We ran PET-MAD-S 1.6 (machine-learned potential) on Ba2In3Mg in Cm and found that its formation energy from the elements is -0.57 eV/atom.

When Nb6TiZr2 in Fmmm is calculated with DFT-PBEsol, the near-Fermi-level density of states (DOS, window half-width ≈ 0.2 eV) is 1.586 states/eV per atom.

We ran DFT-r2SCAN on IrMo2Si3 in P4/mmm ((110) biaxial strain, ε∥ = +3%, ε⊥ = 0) and found that its minimum optical phonon frequency ω_min at the Γ point (imaginary modes negative) is -29.24 cm^-1.

We ran revM06 on AlB2GaP4 in Amm2 ((001) biaxial strain, ε∥ = -3%, ε⊥ = 0) and found that its computed Eg (direct) is 2.659 eV, its total energy per atom referenced to zero strain is 26.45 meV per atom and its mean in-plane normal stress in the tension-positive convention is -9.467 GPa.

We ran DFT-PBEsol on Ag5MgSr in I-4m2 (remark: doubtful) and found that its near-Fermi-level density of states (DOS, window half-width ≈ 0.2 eV) is 0.414 states/eV per atom.

We ran DFT-HSE06 on CuRh3 in I4/mmm and found that its stiffness matrix element C13 is 185.6 GPa, its stiffness matrix element C33 is 368.8 GPa, its stiffness matrix element C44 is 148.9 GPa, its Poisson's ratio (Hill) is 0.296, its longitudinal sound velocity vl (polycrystalline) is 5.851 km s⁻¹ and its transverse acoustic velocity vT in polycrystalline form is 3.150 km s⁻¹.

We ran DFT-HSE06 on Ce4Mn4SiGe3 in I4mm (at 10 GPa) and found that its volume is 17.2 Å³ per atom.

We ran DFT-PBEsol on F6MgZn2 in P-31m (pressure: 12 GPa) and found that its volume is 10.1 Å³ per atom.

When AgHg2InSe4 in I-42m ((001) plane strained biaxially by -3%) is calculated with rev-vdW-DF2 (remark: without LO-TO splitting), the top zone-centre optical mode is 198 cm^-1.

We ran PBEsol+D3(BJ) on BeSe2 in C2/m (remark: doubtful: it includes the strain energy of another functional's geometry) and found that its formation energy from the elements is -0.22 eV/atom.

When NiLuZn in P-62m is calculated with DFT-PBEsol, the theoretical density is 10.14 g/cc, the average nearest-neighbor distance is 2.592 angstrom, the unit-cell parameter a is 6.733 angstrom, the c-axis length is 3.741 angstrom and the mean distance between the nickel site and the 12 closest atoms is 2.829 angstrom.

When HfO6PbSc2 in R3 is calculated with DFT-r2SCAN (remark: without LO-TO splitting), the top zone-centre optical mode is 670 cm^-1.